Computed values

Ga2Ru2Sr (space group I4/mmm, #139)
functional: MACE-MPA-0 (machine-learned potential)
remark: without LO-TO splitting
highest zone-center phonon: 213 cm-1

AlAgRhTi (space group I-4m2, #119)
functional: PBEsol
remark: without LO-TO splitting
highest zone-center phonon: 321 cm-1

Hf3PO (space group Cmcm, #63)
functional: PBEsol
remark: without LO-TO splitting
highest zone-center phonon: 496 cm-1

ZnCuIrRu (space group F-43m, #216)
functional: PET-OMat-S (machine-learned potential)
remark: without LO-TO splitting
highest zone-center phonon: 196 cm-1

CaMgGa2Al (space group I-4m2)
functional: PBEsol
remark: without LO-TO splitting
highest zone-center phonon: 291 cm-1

PtCo8 (space group I4/mmm, #139)
functional: EAM (force field)
remark: without LO-TO splitting
highest zone-center phonon: 274 cm-1

In3MgLa4 (space group R-3m, #166)
functional: PET-OMat-S (machine-learned potential)
remark: without LO-TO splitting
highest zone-center phonon: 175 cm-1

Sr2AgLiTe2F2 (space group P-4m2, #115)
functional: PBEsol
remark: without LO-TO splitting
highest zone-center phonon: 326 cm-1